DFT results

GGA-PBEsol run on Au2In2Sb [P-3m1, #164] (remark: without LO-TO splitting) finished: highest Γ-point phonon frequency = 137 1/cm
GGA-PBEsol run on HfNi5 [Cmmm, #65], +1.5% biaxial strain in the (100) plane (remark: without LO-TO splitting) finished: highest Γ-point phonon frequency = 262 1/cm
SevenNet-l3i5 (machine-learned potential) run on HgTe2Zn [P3m1, #156], -1.5% biaxial strain in the (11-20) plane (remark: without LO-TO splitting) finished: highest Γ-point phonon frequency = 168 1/cm
r²SCAN run on V10AgAu [C2/m] (remark: without LO-TO splitting) finished: highest Γ-point phonon frequency = 331 1/cm
N12 run on AlAs4GaMgSn [I-4, #82], at 1 GPa (remark: without LO-TO splitting) finished: highest Γ-point phonon frequency = 343 1/cm
GGA-PBEsol run on NbMo [Cmmm] (remark: without LO-TO splitting) finished: highest Γ-point phonon frequency = 253 1/cm
PET-OMAD-S (machine-learned potential) run on lithium arsenide (Li3As) [Fm-3m, #225] (remark: without LO-TO splitting) finished: highest Γ-point phonon frequency = 380 1/cm
GGA-PBEsol run on LaCuGa2Al [Imm2] (remark: without LO-TO splitting) finished: highest Γ-point phonon frequency = 295 1/cm